Mg3ZnO4 [#221] by r2SCAN → mixing energy relative to MgO and ZnO in the Fm-3m structure -3.335 meV per atom
MgZnO2 [#123] by PW91 → mixing energy relative to MgO and ZnO in the Fm-3m structure -7.421 meV per atom